Simulation summary

With GFN1-xTB (tight binding), we obtain for In3PAs2 in P3m1 (-1% uniaxial strain along [0001]) a total energy per atom referenced to zero strain of 0.544 meV per atom and a tension-positive uniaxial stress of -0.614 GPa.